Calculated properties

harmonic transition-state theory on r²SCAN+rVV10//rev-vdW-DF2 gives the reaction N2H4* → 2 NH2* on Ir(111) precovered with 1.9 (MeCp) per nm² (A = 1.61 nm²) (remark: the same calculation in rev-vdW-DF2 missed its lab check on clean surfaces' barriers) a log10(k1/s⁻¹), forward step, T = 200 °C of 9.0, a log10(k1/s⁻¹), forward step, T = 300 °C of 9.5, a log10(k1/s⁻¹), forward step, T = 400 °C of 9.9 and a log10 kb (s⁻¹ per site, unit coverages) at 300 °C of 0.0.
r²SCAN with semicore states predicts that an O atom (bonded to 1 In, 1 Ga and 1 Zn at 1.83 to 2.09 Å) in amorphous In-Ga-Zn oxide (In:Ga:Zn = 1:3:2) (defect-free, quenched sample 3) (remark: such values missed their lab check; a learned potential made the glass) has an electric quadrupole coupling constant C_Q of the O-17 nucleus of 5.25 MHz.
HSE06 hybrid DFT gives an interstitial O2 molecule in amorphous InGaZnO4 of low density (5.53 g/cm³) (at a site beside a void where it rests at charge 0 as a triplet O2 molecule, with O bonded to no metal, and O bonded to no metal, Fermi level at the conduction band minimum, against O2 gas) (remark: a learned potential made the glass; not checked against measurements, and a related check on crystals missed; without dispersion; one site in one model) an E_f (q = 0) of 0.62 eV and an E_f (q = -1) of 0.11 eV.
binary-encounter-Bethe (BEB) theory on Hartree-Fock orbitals with an ωB97M-V threshold gives gaseous CHFCl (name: chlorofluoromethyl radical) a total electron-impact ionization cross section at the peak of 5.95 Å².
LAK on r²SCAN geometries predicts that a Zn atom (bonded to 4 O; 3.52 Å from the defect) at interstitial H (charge -1; as H on metal; nearest metals Zn at 1.7 Å, Zn at 2.0 Å, Zn at 2.2 Å, Zn at 3.0 Å and Ga at 3.2 Å) in a-GaZnO (Ga:Zn = 1:5) (remark: such values missed their lab check; a learned potential made the glass; usually not the lowest form at this charge) has a zinc-67 quadrupolar coupling C_Q of -11.7 MHz.
r²SCAN on r²SCAN+rVV10 geometries predicts that one Xe atom in compacted amorphous SiO₂ (guest in the most stable position of one cell, its centre 2.41 Å from the nearest atom of the empty glass, nearest guest–host pair Xe–O at 2.92 Å) (remark: not checked against measurements; the glass is a bond-switching model) has an E(host + dissolved gas) − E(host) − E(free gas) of 1.61 eV.
r²SCAN + SOC + Boltzmann transport with a constant mean free path gives Heusler ScNi₂Ga (structure optimized with r2SCAN) (remark: the same calculation in r2SCAN missed its lab check) a nH(295 K) from the magnitude of the mean Hall coefficient of 5.64 ×10²² cm⁻³ and a Hall mobility per nanometre of carrier mean free path (T = 295 K) of 1.26 cm² V⁻¹ s⁻¹.
rev-vdW-DF2//r²SCAN+rVV10 predicts that the reaction SnCl4* → Sn vacancy + SnCl4(g) at a top Sn atom (originally bonded to 6 F) on SnF4(001) (1.65 nm² cell) (remark: not checked against measurements; a state may be metastable) has an E_des(etch product) of 1.30 eV.
RPBE//rev-vdW-DF2 gives Ni(Me-amd)2 adsorbed on Ni(111) (Me-amd: N,N'-dimethylacetamidinate) (remark: the same calculation in rev-vdW-DF2 missed its lab check) an adsorption energy ΔE_ads (exothermic negative) of 0.29 eV and a reaction energy to form it from solid nickel and gaseous CH₄, NH₃ and H₂ of 12.38 eV.
r²SCAN+rVV10 predicts that polar orthorhombic (Pca21) HfO2 with Ce on 6.25% of the cation sites ((111) film at +3% biaxial strain, one quasi-random Hf30Ce2O64 cell, single domain, axis 1 the long one and 3 along the polarization as counted from fluorite) (remark: not checked against measurements; functionals disagree widely) has a piezoelectric coefficient e33 of -1.89 C m⁻².
B3LYP-D4/C-PCM predicts that the third transition state in the aqueous cleavage of the Si-N bond of Si(NH2)2(OH)-NHSiH3 (a cluster model of silicon nitride) by H3PO4 with H3O⁺ (3 further explicit waters, etchant at 1 mol/L, its parts already together, associative path; at this point: H transfer) has an interatomic distance r(Si-N) for the bond to the departing group of 1.939 Å and an imaginary frequency (absolute value) of 756 cm-1.
r²SCAN+rVV10 predicts that a Pd(Ge) center in rhombohedral GeTe (remark: the spin is unsure; a lower state may be missing) has a number of unpaired electrons in the -2 charge state of 0.0.
HSE06 on r²SCAN+rVV10 geometries gives the 4-cation-layer rutile (P42/mnm) SnO₂(100) slab in vacuum (adsorbate-free) (remark: this method missed its lab check; the k-mesh can miss a band edge) an ionization energy (IE) from the bulk VBM to the mean vacuum level of the two faces of 9.23 eV.
ωB97M-V//ωB97X-D3(BJ) predicts that the gas-phase dissociation MoO2Cl(OtBu)⁺ → MoOCl(OtBu)⁺ + O (remark: not checked against measurements) has a 0 K dissociation energy of 4.02 eV.
PBEsol on r²SCAN+rVV10 geometries gives rutile TiO₂ with 1 Ti replaced by Mg and 1 by W in a supercell of 8 formula units (lowest in energy of the arrangements tried, relaxed to σij = 0, P1 space group, indexed on the ideal rutile cell with a ≤ b) (remark: not checked against measurements) a mean Ti Born charge Z* parallel to a of 5.90 e, a mean Born effective charge Z*bb of Ti of 5.88 e, a mean Born effective charge Z*cc of Ti of 6.78 e, a mean W Born charge Z* parallel to a of 8.38 e, a mean Born effective charge Z*bb of W of 8.58 e and a mean Born effective charge Z*cc of W of 7.54 e.
collision-limit rate theory on PBE0-D3(BJ)//ωB97X-D3(BJ) predicts that the gas-phase reaction CuI + N₂H₄ → Cu(NH₂NH) + HI (remark: the same calculation in ωB97M-V missed its lab check on rates; no saddle was found, and the real rate may be far lower; the pair may be trapped as a complex) has a log10 of the upper-bound bimolecular rate constant in cm³/(molecule·s) at 100 °C (high-pressure limit) of -35.1, a log10 of the upper-bound bimolecular rate constant in cm³/(molecule·s) at 200 °C (high-pressure limit) of -29.5, a log10 of the upper-bound bimolecular rate constant in cm³/(molecule·s) at 300 °C (high-pressure limit) of -25.9 and a log10 of the upper-bound bimolecular rate constant in cm³/(molecule·s) at 400 °C (high-pressure limit) of -23.3.
harmonic transition-state theory on RPBE//rev-vdW-DF2 gives the decomposition of chemisorbed or physisorbed CH₂OH to surface-bound CHOH and H on Al/Sc-terminated Al₃Sc(111) a log10(k1/s⁻¹), forward step, T = 200 °C of 0.8, a log10(k1/s⁻¹), forward step, T = 300 °C of 2.9, a log10(k1/s⁻¹), forward step, T = 400 °C of 4.4 and a log10 kb (s⁻¹ per site, unit coverages) at 300 °C of 2.4.
RPBE//r²SCAN+rVV10 predicts that the removal of one surface atom as AlCl3(g) on AlN(10-10), with one OH on each top Al and one H on each top N, after adsorbing 4.3 HCl per nm² (0.93 nm² cell) (remark: not checked against measurements; a rebuilt layer, which a real surface needn't reach; an upper bound; the starting surface has a lower form) has a minimum removal energy over the sites sampled, any ligands coming from the surface of 3.12 eV.
RPBE predicts that Ir_5/ZrN(100) (clean surface) (not reacted with the substrate) (remark: the same calculation in r2SCAN+rVV10 missed its lab check; the program warned about an electronic state; the flat form isn't level) has an energy of the heaped or upright form less the flat-lying form of -1.30 eV.
optB88-vdW//r²SCAN+rVV10 predicts that B2H6 adsorbed on amorphous HfO₂ surface bearing 6.7 OH groups per nm² (supercell area of 1.19 nm²) (remark: not checked against measurements; one patch of a glass that a learned potential made) has a molecular ΔE_ads (negative for binding) of -0.62 eV.
r²SCAN+rVV10 gives a 5-layer stack of BN in Ab Ca Bc Ca Ab stacking (bottom-up stacking notation, uppercase anions) (remark: not checked against measurements) an interlayer adhesion energy per interface of 21.53 meV Å⁻².
r2SCAN meta-GGA predicts that an O atom (bonded to 1 In and 2 Ga; 3.74 Å from the defect) at interstitial H (charge +1; as a hydroxyl; nearest metals Ga at 2.4 Å, Zn at 2.5 Å, Ga at 3.1 Å, In at 3.2 Å and Zn at 3.7 Å) in amorphous indium gallium zinc oxide with an atomic ratio of In:Ga:Zn = 3:2:1 (remark: such values missed their lab check; a learned potential made the glass) has an electric quadrupole coupling constant C_Q of the O-17 nucleus of 5.33 MHz and an electric field gradient asymmetry parameter of 0.13.
r²SCAN-D4//ωB97X-D3(BJ) predicts that gaseous SeCl(OiPr) (name: chloro(isopropoxo)selenium) (remark: not checked against measurements) has a vertical ionization potential of 8.53 eV, an EA_vert of 0.20 eV, an EA (adiabatic) of 1.82 eV and a vertical photodetachment energy of the anion of 3.18 eV.
r2SCAN meta-GGA predicts that a-HfO₂/a-In₃GaZn₂O₈ interface with a nearby oxygen vacancy (2.0 Å into the amorphous In3GaZn2O8 from interface 2, total charge 0, reaction: the O vacancy + H2 → 2 H on its cations) (remark: one path at one site in one model; not checked against measurements) has a formation energy of the final state from the neutral site and gas-phase H₂ of 0.60 eV.
HSE06 on r²SCAN geometries predicts that an In atom (neighbours O at 2.08, 2.12, 2.16, 2.17 and 2.22 Å; nearest metal In at 3.13 Å; 6.92 Å from the defect) at an O vacancy (charge +1; the missing O was bonded to 2 In and 2 Zn; nearest metals Zn at 2.1 Å, Zn at 2.2 Å, In at 2.3 Å, In at 2.6 Å and Zn at 3.3 Å) in a-InZnO (In:Zn = 1:2) (remark: not checked against measurements; a learned potential made the glass; it may ionize in a larger cell; this method's Ga and In couplings were 30 to 70% too small in two measured radicals; the isotropic part lacks core polarization; this form is never the stable one in HSE06) has an isotropic hyperfine parameter a for In-115 of 176 MHz, a smallest-magnitude eigenvalue of the In-115 hyperfine matrix of 170 MHz, an A_mid(¹¹⁵In) (hyperfine principal value of intermediate magnitude) of 171 MHz and a principal value of A(¹¹⁵In) with the largest magnitude of 186 MHz.
r²SCAN+rVV10 predicts that the reaction GeCl4(g) + H* → GeCl3* + HCl(g) (exchange with a surface group; the two bonds swap partners) at a surface Si atom on H-passivated Si(110) (simulation cell of area 1.25 nm²) (remark: not checked against measurements) has an activation energy from the adsorbed state of 2.35 eV, a relative energy of the TS (separated reactants = 0) of 2.02 eV, a transition-state energy relative to the adsorbed products of 2.24 eV and an overall ΔE‡ including the desorption step (greatest rise from any state to any that follows it) of 2.35 eV.
transition-state theory on rev-vdW-DF2//r²SCAN+rVV10 predicts that the reaction H(g) + F* → HF(g) (abstraction by a radical) at a surface C atom at a step's edge on otherwise H-covered 4H-SiC(0001) with bilayer steps (a neighbouring C bears H, 2.62 nm² cell) (remark: r2SCAN+rVV10 missed its lab check on barriers; a barrierless path may exist) has a common logarithm of the barrier-crossing frequency per free site, in s⁻¹, from the gas at 1 Torr and 1100 °C of 4.4, a common logarithm of the barrier-crossing frequency per free site, in s⁻¹, from the gas at 1 Torr and 1350 °C of 4.6 and a common logarithm of the barrier-crossing frequency per free site, in s⁻¹, from the gas at 1 Torr and 1600 °C of 4.8.
r2SCAN meta-GGA gives niobium at the coincidence-lattice interface between Mo(110) and the N-terminated (0001̄) face of wurtzite-structure AlN (Γ = 1/0.84 atoms/nm², 6:5 interface supercell, twisted by 19.5°, AlN lattice strained 1.4% and -0.6%) (remark: not checked against measurements; an idealized interface, with no sites tried inside the AlN) a solute segregation energy to the free Mo fracture surface relative to a substitutional site in bulk Mo (negative if bound) of -0.18 eV.
rev-vdW-DF2 on r²SCAN+rVV10 geometries predicts that the reaction Al-O + H2 → Al-H + H-O of one molecule with one Al-O bond in Al₂O₃ glass (attack at the Al of one AlO5 unit, 1.79 Å bond taken as typical, leaving O shared by 3 Al at 121° and 129° to this bond) (remark: barely checked against measurements; a learned potential made the glass; probably about 0.2 eV too low, to judge by coupled cluster on molecules; the search is unsure in glasses with a metal; the attacked bond doesn't fully break; a higher saddle may lie on the way) has an energy of the transition state with respect to the separated reactants (free molecule and glass) of 2.71 eV.
r²SCAN+rVV10 gives Al(OMe)3 adsorbed on bare Cu(111) (coverage 1.14 per nm², intact) a substrate deformation energy E_def,sub of 0.11 eV, an E(adsorbate in adsorbed geometry) − E(relaxed free adsorbate) of 1.12 eV, an interaction energy between the deformed adsorbate and the deformed surface of -3.02 eV and a nonlocal vdW term of the adsorption energy of -0.60 eV.
HSE06 hybrid DFT gives an Al(La) center in hexagonal La₂O₃ (P3̄m1, no. 164) (charge -1, spin 1/2, about Cs symmetry, nucleus: Al with 4 O at 1.79 to 1.81 Å, part of the defect, 3.92 Å from the atom with the most spin) (remark: the cell is far too small for this state; the isotropic part lacks core polarization) an isotropic hyperfine parameter a for ²⁷Al of 16.3 MHz and a ²⁷Al anisotropic hyperfine constant b (A∥ = a + 2b) of 0.40 MHz.
ωB97M-V/SMD//B3LYP-D4 predicts that the first transition state in the aqueous cleavage of the Si-O bond of Si(OH)3-OCH3 (a cluster model of deposited SiO2) by HF with H3O⁺ (3 further explicit waters, etchant at 1 mol/L, its parts already together, associative path; at this point: Si-F forms and 3 H transfers) has a Si–O(leaving group) Wiberg bond index of 0.60, a net atomic charge of the silicon centre from intrinsic atomic orbitals of 1.91 e, an IAO partial charge of the leaving oxygen atom of -0.71 e and a forming-bond Si–F Wiberg index of 0.19.